r²SCAN+rVV10 gives orthorhombic BaLaAuTe<sub>2</sub>Se (Cmcm, orthorhombic) a V<sub>zz</sub> at the Ba nucleus of -1.82 ×10²¹ V/m², an EFG asymmetry (Ba) of 0.02, an abs(C<sub>Q</sub>) for Ba of 10.4 MHz, a highest pure quadrupole resonance frequency of barium of 5.19 MHz, a V<sub>zz</sub> at the La nucleus of -3.66 ×10²¹ V/m² and an EFG asymmetry (La) of 0.35.

r²SCAN+U gives monoclinic NaFeCr<sub>2</sub>O<sub>8</sub> (C2/m, monoclinic) a V<sub>zz</sub> at the Cr nucleus of 1.22 ×10²¹ V/m², an EFG asymmetry (Cr) of 0.06, an abs(C<sub>Q</sub>) for Cr of 4.42 MHz and a highest pure quadrupole resonance frequency of chromium of 2.21 MHz.

r²SCAN+rVV10 gives tetragonal Cs<sub>2</sub>RbNbTe<sub>4</sub> (I-42m, tetragonal) a V<sub>zz</sub> at the Te nucleus of 3.84 ×10²¹ V/m² and an EFG asymmetry (Te) of 0.16.

r²SCAN+rVV10 gives monoclinic HgC<sub>4</sub>N<sub>2</sub>H<sub>4</sub>Br<sub>2</sub> (C2/m, monoclinic) a V<sub>zz</sub> at the H nucleus of 2.66 ×10²¹ V/m², an EFG asymmetry (H) of 0.07, an abs(C<sub>Q</sub>) for H of 0.184 MHz, a highest pure quadrupole resonance frequency of hydrogen of 0.141 MHz, a V<sub>zz</sub> at the Br nucleus of -19.3 ×10²¹ V/m² and an EFG asymmetry (Br) of 0.24.